DFT results

compound; symmetry; system; functional; remark; defect formation energy [eV]
Ti4AuInN2; P-6m2, No. 187; neutral point defect Va_N, 32-atom cell, from the pure elements; r2SCAN; -; 4.7
In5Ga3As4Sb4; P1; neutral Sb vacancy (site 4 of 4), 32-atom cell, from the pure elements; AM05; doubtful: it includes the strain energy of another functional's geometry; 1.9
NaLiH2S2; C2, No. 5; neutral point defect Li_Na, 24-atom cell, from the pure elements; PBEsol; -; -0.1
Y2In3Al3N8; P-4, No. 81; neutral point defect Va_Y (site 2 of 2), 32-atom cell, from the pure elements; PET-OMat-S (machine-learned potential); -; 8.4
Sr3CuSn3; P-1; neutral H interstitial, 28-atom cell, from the pure elements; PET-OMAD-S (machine-learned potential); -; -0.1
La2Pd3InSn4; P-4m2, No. 115; neutral point defect Va_Pd (5-fold site), 30-atom cell, from the pure elements; WC; doubtful: it includes the strain energy of another functional's geometry; 1.1
Sr2Sb2O7 weberite; -; neutral point defect Va_O (site 1 of 3), 44-atom cell, from the pure elements; r2SCAN+D4; -; 4.4
Cd3ZnSTe3; Amm2; neutral Zn-on-S antisite, 32-atom cell, from the pure elements; PBEsol; -; 3.1
OsO2Cl2; -; neutral Cl-on-Os antisite in a sheet, 20-atom cell, from the pure elements; r2SCAN; doubtful; 10.1
Ti3Pt4Si4; C2/m, No. 12; neutral point defect Va_Ti (14-fold site), 33-atom cell, from the pure elements; PBEsol; -; 1.8
Cd2InSbO6; R3; neutral H interstitial, 30-atom cell, from the pure elements; SevenNet-0+D3(BJ) (machine-learned potential); -; -0.1
Cs2MgCdP2; P-4m2, No. 115; neutral point defect Cs_i, 24-atom cell, from the pure elements; SCAN+rVV10; doubtful: it includes the strain energy of another functional's geometry; 3.6
TiIrGe; Pnma, No. 62; neutral point defect C_i, 24-atom cell, from the pure elements; r2SCAN; -; 1.6
Hf3Sn2S3Se7; P3m1, No. 156; neutral point defect Va_Se (site 5 of 7), 45-atom cell, from the pure elements; r2SCAN+rVV10; -; 1.5
Ga4PAs3; Pm; neutral As interstitial, 32-atom cell, from the pure elements; LDA; doubtful: it includes the strain energy of another functional's geometry; 3.6
Si13C; Imm2, No. 44; neutral point defect Si_i, 28-atom cell, C-rich; r2SCAN; -; 1.8